Computed values

## Ca2Ni6As5 (I4/mmm)
DFT-r2SCAN results
ΔE_f: -0.60 eV/atom

## Co2 K1 N2 (I4/mcm)
r²SCAN+rVV10 results
ΔE_f: -0.04 eV/atom